When a surface Ti atom (bonded to 5 N, and to O of the adsorbate; 0.1 Å below the adsorbate-free surface's top heavy atom; one of 3 alike) beside intact adsorbed tricarbonyl(1,3-cyclohexadiene)ruthenium on bare TiN (100) substrate (areal coverage of 0.86 per square nanometer) is calculated with r²SCAN+rVV10, the smallest bonded Ti–N distance is 2.03 angstrom, the maximum Ti–N bond length is 2.12 angstrom and the Ti–O(ads) bond length is 2.45 angstrom.